Calculated properties

| Formula | Space group | System | Theory | Remark | E_surf [J m-2] |
|---|---|---|---|---|---|
| SrSi(AsO4)2 | C2/m, #12 | (001) surface plane, terminated by half a plane of Sr, with O beneath | r2SCAN | - | 0.8 |
| Ba5Mo2N7 | P-1, #2 | (111) surface plane, Ba-terminated, with Ba, N, N, N, 2 Ba, BaN, N, N and Mo beneath | r2SCAN | The ionisation energy lies outside the usual range, so it may be wrong | 0.6 |
| Nd3ReO7 | Cmcm, #63 | (101) surface plane, terminated by half a plane of O, with O and O beneath | r2SCAN | - | 1.0 |
| Ti3ZnO | Cmcm | (130) surface, ending in Zn over 3 Ti | r2SCAN | - | 1.8 |
| TeOF2 | P2_1, #4 | (100) surface plane, terminated by half a plane of F, with Te beneath | r2SCAN | - | 0.2 |
| Co3Ni8 | C2/m, #12 | (113) surface plane, Co3Ni8-terminated, with Co3Ni8 beneath | r2SCAN | - | 2.2 |
| La3Pd4 | R-3, #148 | (14-50) surface plane, Pd-terminated, with La beneath | r2SCAN | - | 0.9 |
| PdNF | P-1, #2 | (101) surface plane, F-terminated, with Pd beneath | r2SCAN+rVV10 | - | 0.5 |
| Sc5TaC4 | C2/m, #12 | (20-1) surface plane, terminated by half a plane of Sc, with Sc and 2 C beneath | r2SCAN | - | 1.9 |
| antiperovskite Sr3PbO | Pm-3m | (111) surface, ending in half a plane of O over Sr3Pb | r2SCAN+rVV10 | - | 1.1 |
| C2H6K3O8P | P-1, #2 | (100) surface plane, H-terminated, with half a plane of O and K beneath | r2SCAN+rVV10 | - | 0.3 |
| SrFe(PO4)F2 | P21/c | (001) surface, ending in O over O (out of SrPO), F, SrP (out of SrPO) and O2F | r2SCAN+U | - | 0.8 |
| C18H28Cl4N4O10S2Zn | P-1 | (1-10) surface, ending in H (out of CHS) over H (out of CH), H, C (out of CH), CH (out of COH), half a plane of H, N, H (out of CH), Cl, C (out of CH), half a plane of H, O (out of COH), H, Cl, O, H (out of CH), H, CH2, C (out of CH), CH, H, CS (out of CHS) and C2O2 | r2SCAN+rVV10 | - | 0.1 |
| C14H12Br2N2Pb | C2/c, #15 | (20-1) surface plane, terminated by Br (out of HBr), with H, H, H (out of HBr), PbC14N2H6, HBr, H, H, H, H, HBr and PbC14N2H6 beneath | r2SCAN+rVV10 | - | 0.2 |
| NiAs-type nickel bismuthide | P6_3/mmc, #194 | (0001) surface plane, terminated by half a plane of Ni, with Bi beneath | r2SCAN | - | 1.1 |
| BaRh2Ge2 | I4/mmm, #139 | (101) surface plane, Ge-terminated, with Rh beneath | r2SCAN | - | 1.3 |
| Ho2NiSn6 | Cmmm, #65 | (110) surface plane, Sn-terminated, with Ho beneath | r2SCAN | - | 0.9 |
| Ca4BiNTe | Cmcm, #63 | (010) surface plane, terminated by 2 Ca, with BiTe beneath | r2SCAN+rVV10 | - | 0.5 |
| antimony oxychloride | P2_1/c, #14 | (001) surface plane, SbO-terminated, with Cl beneath | r2SCAN | - | 0.3 |
| Y5SbTe5 | C2/m, #12 | (010) surface plane, Y5SbTe5-terminated, with Y5SbTe5 beneath | r2SCAN+rVV10 | - | 0.5 |
| ScInF6 | R-3 | (01-12) surface, ending in half a plane of F over 2 F and ScIn | r2SCAN | - | 0.7 |
| CdZn3O4 | Pmn2_1, #31 | (010) surface plane, CdZnO-terminated, with O beneath | r2SCAN | - | 1.0 |
| Ba2PdO3 | Immm | (110) surface, ending in half a plane of O over Ba2PdO2 | r2SCAN | - | 0.9 |
| Sc5WRu6 | Cmmm | (010) surface, ending in 2 Sc over 2 Ru | r2SCAN | - | 2.1 |